Simulation summary

Calculations on the monoclinic Ba8AuIn2(001) surface in C2/m (thickness t = 22.7 Å) with GAM (remark: doubtful: the cells may differ in a second way, such as a distortion that only some of them made, so their differences needn't come from the stated change) yield a work function Φ of 2.3 eV.
With LDA, we obtain for the monoclinic CaAgGa4(110) surface in C2/m (thickness t = 5.1 Å) a work function Φ of 3.9 eV.
With LDA, we obtain for the tetragonal CoNiCu3Al5(110) surface in P4mm (thickness t = 6.2 Å) a work function Φ of 4.9 eV.
With PBEsol, we obtain for the monoclinic NiAuSn3(100) surface in P2_1/c (thickness t = 13.1 Å) a work function Φ of 4.5 eV.